First-principles data

Calculations on cubic ordered Si0.75Ge0.25C in P-43m, cubic with PBE0 (remark: doubtful: it includes the strain energy of another functional's geometry) yield an alloy formation enthalpy from the F-43m parent compounds SiC and GeC of 7.398 meV/atom.